Simulation summary

| compound | symmetry | theory | result |
|---|---|---|---|
| delafossite CuLaO2 | R-3m, No. 166 | r2SCAN | modulus of the copper nuclear quadrupole coupling e²Qq/h 50.7 MHz; frequency of the uppermost Cu NQR line 25.4 MHz; EFG Vzz (O) 5.20 ×10²¹ V/m²; η of the EFG at O 0.00; modulus of the oxygen nuclear quadrupole coupling e²Qq/h 3.22 MHz; frequency of the uppermost O NQR line 0.965 MHz |
| WNa2O2F4 | Pbcn, No. 60 | HSE06 | calculated Eg 5.8 eV |
| UCs6S6 | R-3, No. 148 | r2SCAN+rVV10 | formation energy per atom -1.5 eV atom⁻¹ |
| Ti4GeC2As | P-6m2, No. 187 | r2SCAN | ħω_p (intraband, unscreened) 3.35 eV; minimum principal-axis bare plasma energy ħω_p,min 2.47 eV; lowest plasmon excitation energy 20.38 eV; solar absorptance αs (opaque) 46 %; T_lum (film thickness 10 nm) 27 %; width of the hyperbolic region 0.00 eV |
| BaCo4As12 | Im-3 | r2SCAN | formation energy per atom -0.4 eV atom⁻¹ |
| PdIr5 | Cmmm, No. 65 | r2SCAN | ħω_p (intraband, unscreened) 7.17 eV; minimum principal-axis bare plasma energy ħω_p,min 6.19 eV; quasi-static Q_LSPR (−ε1/ε2) at 633 nm 0.78; solar absorptance αs (opaque) 20 %; T_lum (film thickness 10 nm) 10 %; width of the hyperbolic region 0.00 eV |
| ScPbAgF6 | P-31c, No. 163 | HSE06 | calculated smallest valence-to-conduction band separation at the same k-point 5.27 eV; calculated band gap including spin-orbit coupling 4.82 eV; calculated spin-orbit-corrected direct band-gap energy 4.92 eV |
| PtIrSi4 | I41/amd, No. 141 | r2SCAN | bulk modulus B 184 GPa |